PdGeS2Se (space group C2/m) by rev-vdW-DF2 -> theoretical energy band gap 0.9 eV
MoSi2-type Au2Al(100) surface, 8.3 Å film by r2SCAN -> γ_surf 1.3 J/m2
AgInSn3(100) surface (space group C2/m), 9.2 Å film by r2SCAN -> γ_surf 0.4 J/m2
SrAu2P(100) surface (space group I-4m2), 6.5 Å film by HSE06 (remark: doubtful: it includes the strain energy of another functional's geometry) -> γ_surf 0.8 J/m2
Hf5Si3 (space group P63/mcm), ruthenium-for-silicon substitution (Ru_{Si}), 1 in 12 by PBEsol -> ΔE_sub 1.8 eV
Ca2MnBr6 (space group C2/m) by r2SCAN+rVV10 -> lattice parameter a 14.42 Å, unit-cell edge length b 4.080 Å, c 9.496 Å, density 3.739 g/cm^3, mean nearest-neighbor separation 2.778 Å, angle β between the conventional lattice vectors a and c 102.3 °
MnGeCl4 (space group C2/m) by HSE06 (remark: doubtful) -> electron band mass 0.68 m0
ZrAlNb2C3 (space group Cm) by RPA@r2SCAN -> ΔH_mix relative to Zr2Nb2C3 (C2/m) and Al2Nb2C3 (C2/m) 39.53 meV/atom
Pb4CdS3Se2(100) surface (space group I4mm), 6.3 Å film by PBEsol -> γ_surf 0.6 J/m2
LiI(110) surface (space group Fm-3m), 4.2 Å film by sX-LDA -> ionization potential 6.7 eV [measured: LiI (Fm-3m): ionisation energy 7.3 eV (photoemission threshold)]
Ta2Fe3Ga (space group P63/mmc), lead-for-gallium substitution (Pb_{Ga}), 1 in 6 by r2SCAN -> ΔE_sub 2.8 eV
V3P (space group Pm-3n), neutral O interstitial, 32-atom cell by r2SCAN (remark: doubtful: the average over energy may be far from the value at the Fermi level itself, and can even change the other way) -> electronic density of states near the Fermi level (within about 0.4 eV) 0.567 states/eV per atom